Simulation summary

Compound & Space group & Theory & Result \\
\hline
KCu2S3 & P21/c & HSEsol & calculated band gap 1.90 eV \\
NaCl-type MgSe & - & r²SCAN+U, scaled to measurement & energy of Mn²⁺'s emission from r2SCAN+U 1.87 eV \\
Sc10Ge3Sb3 & Amm2 & r²SCAN+rVV10 & bulk modulus 87 GPa \\
Mg2HgZnS4(114) slab & I-42m & r²SCAN & surface energy 0.62 J/m2 \\